Crystal & System & Method & Remark & Result \\
\hline
β-Si3N4(0001) with 6.0 NH2 and 6.0 NH per nm² & etch step (*N)2(*NH)SiCl + HF(g) + H2O(g) → (*N)2(*NH)SiF + HCl(g) + H2O(g) (HF replacing Cl, with H2O as the proton's relay), 1.50 nm² cell & HSE06-D3(BJ)//r2SCAN+rVV10 with a CCSD(T) cluster correction & not checked against measurements & combined adsorption energy E_ads of both molecules in the pre-reaction complex (negative if favourable) -1.32 eV \\
F-terminated α-cristobalite SiO2(101) (4.9 F nm⁻²) & etch step (*O)2SiF2 + HF(g) + NH3(g) → (*O)SiF3 + *OH + NH3(g) (HF breaking the Si-O back bond, with NH3 as the proton's relay; once the site has reacted with 1 HF), 1.63 nm² supercell & RPBE//r2SCAN+rVV10 & not checked against measurements & combined adsorption energy E_ads of both molecules in the pre-reaction complex (negative if favourable) -0.52 eV; E(separated products) − E(separated reactants) 0.02 eV; reaction energy E_rxn (separated reactants to separated products, best of the sites sampled) -0.30 eV; final-state energy relative to the separated reactants (products still adsorbed) -0.49 eV; desorption energy E_des of the volatile product 0.51 eV \\
H-terminated Si(110) (one H per surface Si atom) & etch step (*Si)(*SiH)Si(OH)2 + H2O(g) + NH3(g) → (*Si)Si(OH)3 + *SiH2 + NH3(g) (H2O breaking the Si-Si chain bond, with NH3 as the proton's relay; once the site has reacted with 1 H2O), 1.25 nm² supercell & rev-vdW-DF2//r2SCAN+rVV10 & not checked against measurements & combined adsorption energy E_ads of both molecules in the pre-reaction complex (negative if favourable) -0.97 eV \\
Ge(100)-(2×1), with one SH and one H on each dimer, and every SH on the same side of the row & etch step (*Ge)2(*GeH)Ge(SH) + HF(g) + H2O(g) → (*Ge)(*GeH)GeF(SH) + *GeH + H2O(g) (HF breaking the Ge-Ge back bond, with H2O as the proton's relay), at a site where one Ge atom starts bonded to S at 2.26, Ge at 2.45, Ge at 2.46, Ge at 2.50 Å, 1.28 nm² cell & HSE06-D3(BJ)//r2SCAN+rVV10 & not checked against measurements & combined adsorption energy of the two reactant molecules before reaction (negative = exothermic) -1.02 eV; E_rxn, isolated reactants to isolated products 0.60 eV; reaction energy ΔE = E(separated products) − E(separated reactants), best site found 0.38 eV; E(adsorbed products) − E(separated reactants) 0.15 eV \\
Si0.5Ge0.5(100)-2×1 with one H saturating the dangling bond of each dimer atom & etch step (*Ge)(*Si)(*SiH)Ge(OH) + H2O(g) + H2O(g) → (*Ge)(*Si)Ge(OH)2 + *SiH2 + H2O(g) (H2O breaking the Ge-Si dimer bond, with a second H2O as the proton's relay), bond cleavage at the Ge initially bound to O (1.81 Å), Si (2.40 Å), Si (2.48 Å) and Ge (2.45 Å), the broken bond being 2.48 Å long, 1.22 nm² cell & RPBE//r2SCAN+rVV10 & not checked against measurements; one random arrangement of the alloy & combined adsorption energy E_ads of both molecules in the pre-reaction complex (negative if favourable) -0.10 eV; E(separated products) − E(separated reactants) 0.23 eV; final-state energy relative to the separated reactants (products still adsorbed) 0.13 eV; desorption energy E_des of the volatile product 0.10 eV \\
amorphous Al2O3 with 7.2 F per nm² & etch step *AlF2 + *O + HF(g) + H2O(g) → *AlF2-F + *O-H + H2O(g), where F is shared with Al (HF splitting its H-F bond over AlF2 and O, with H2O as the proton's relay), at a site with one Al that starts bonded to F at 1.65, F at 1.72, O at 1.79 and O at 1.82 Å, 1.11 nm² cell & rev-vdW-DF2//r2SCAN+rVV10 & not checked against measurements; one patch of a glass that a learned potential made; one site of one small amorphous model; the surface is metastable, as it has a lower form & combined adsorption energy E_ads of both molecules in the pre-reaction complex (negative if favourable) -2.10 eV \\
GaAs(100) 2×2 reconstruction with one H per surface As dimer & etch step *Ga + *AsH + HCl(g) + H2O(g) → *Ga-Cl + *AsH-H + H2O(g) (HCl splitting its H-Cl bond over Ga and AsH, with H2O as the proton's relay), surface unit cell of 1.28 nm² & r2SCAN+rVV10 & not checked against measurements & combined adsorption energy of the two reactant molecules before reaction (negative = exothermic) -0.77 eV; E_rxn, isolated reactants to isolated products -0.68 eV; E(adsorbed products) − E(separated reactants) -1.05 eV; desorption energy of the volatile product 0.38 eV \\
NH2- and H-covered (10-10) face of GaN (one NH2 on each topmost gallium, one H on each topmost nitrogen) & etch step *Ga + *NH + HF(g) + H2O(g) → *Ga-F + *NH-H + H2O(g) (HF splitting its H-F bond over Ga and NH, with H2O as the proton's relay), 0.99 nm² supercell & HSE06-D3(BJ)//r2SCAN+rVV10 & not checked against measurements & combined adsorption energy E_ads of both molecules in the pre-reaction complex (negative if favourable) -1.45 eV; E(separated products) − E(separated reactants) 1.81 eV; reaction energy E_rxn (separated reactants to separated products, best of the sites sampled) 0.91 eV; final-state energy relative to the separated reactants (products still adsorbed) 0.96 eV \\